DFT results

## TiB (P63/mmc)
r2SCAN results
net magnetic moment μ: 0.0 Bohr magnetons per atom

## BiRuS (Pbca)
r2SCAN results
net magnetic moment μ: 0.0 Bohr magnetons per atom

## Ca₄SnS₅ (C2/m, #12)
r2SCAN results
net magnetic moment μ: 0.0 Bohr magnetons per atom

## Cd₃(OH)BrCl₄ (R-3m, #166)
HSE06+D3 results
net magnetic moment μ: 0.0 Bohr magnetons per atom